According to HSE06@PBE, a 2D sheet of ordered InSbSe1.5Te1.5 (#8) (layer count 2) has an E_vac − E_VBM of 5.5 eV.